Simulation summary

optB88-vdW//rev-vdW-DF2 run on reaction NH3* → NH2* + H* on Ru(0001) precovered with 1.3 chd per nm², 1.59 nm² cell, chd: 1,3-cyclohexadiene (remark: not checked against measurements; the search may have missed a lower arrangement of the layer) finished: ΔE of reaction with adsorbates at infinite separation = -0.17 eV
optB88-vdW//rev-vdW-DF2 run on reaction Mo(PhEt)* → Mo* + PhEt* on Mo(110) precovered with 8.0 O per nm², 1.12 nm² cell, PhEt: ethylbenzene (remark: this method puts whole depositions too far uphill; the layer rearranges into a higher form than its reference, and a lower one may exist) finished: ΔE of reaction with adsorbates at infinite separation = 0.49 eV